Q: What does transition-state theory on r²SCAN+rVV10 give for the reaction Mg-O + NH3 → Mg-NH2 + H-O of one molecule with one Mg-O bond in a-CaMgSi₂O₆ (one 1.99 Å bond taken as typical, Mg (attacked, 5 O neighbours) and O (leaving, 1 Si, 1 Mg and 1 Ca neighbours at 101° and 114° to the bond)) (remark: not checked against measurements; a learned potential made the glass; other bonds change too; the search is unsure in glasses with a metal; includes the molecule's move from another atom, where it may react more easily; the product is barely a minimum; no tunnelling or back reaction)?
A: The log₁₀ of the elementary-step rate constant in s⁻¹ once the molecule has reached the bond, at 400 °C is -1.9 and the log₁₀ of the elementary-step rate constant in s⁻¹ once the molecule has reached the bond, at 900 °C is 4.2.

Q: What does BEEF-vdW + harmonic transition-state theory on rescaled rev-vdW-DF2 geometries and vibrations give for F out-diffusion at the Si/Ti-terminated Ti₅Si₃(0001) surface (weakest-bound of 5 F adatoms per supercell (10.4 atoms/nm²), from its preferred site 2.15 to 4.3 Å below the surface to its preferred subsurface site in the top 2.15 Å, others still adsorbed) (remark: not checked against measurements)?
A: The log₁₀ rate constant (s⁻¹) at 200 °C is 1.9, the log₁₀ rate constant (s⁻¹) at 300 °C is 3.8 and the log₁₀ rate constant (s⁻¹) at 400 °C is 5.1.

Task: estimate the transition-state theory on r²SCAN+rVV10 result for the reaction Ti-O + CH3OH → Ti-OCH3 + H-O of one molecule with one Ti-O bond in a-TiO₂ (attack at the Ti of one TiO6 unit, 1.96 Å bond taken as typical, leaving O shared by 3 Ti at 99° and 102° to this bond) (remark: not checked against measurements; a learned potential made the glass; other bonds change too; may be several orders of magnitude too high; the search is unsure in glasses with a metal; includes the molecule's move from another atom, where it may react more easily; rough, as the saddle's unstable mode wasn't resolved; the attacked bond doesn't fully break; no tunnelling or back reaction).
Answer: log₁₀ of the elementary-step rate constant in s⁻¹ once the molecule has reached the bond, at 25 °C -50.6

Task: estimate the rev-vdW-DF2 + harmonic transition-state theory result for outward diffusion of O at the Rh(111) surface (the most weakly bound atom of an adsorbed layer of 14.2 O atoms/nm² (8 per cell), with the others left on the surface, from its most stable site 2.15 to 4.3 Å deep to that up to 2.15 Å deep) (remark: not checked against measurements).
Answer: log₁₀ rate constant (s⁻¹) at 200 °C -0.6, log₁₀ rate constant (s⁻¹) at 300 °C 1.8 and log₁₀ rate constant (s⁻¹) at 400 °C 3.5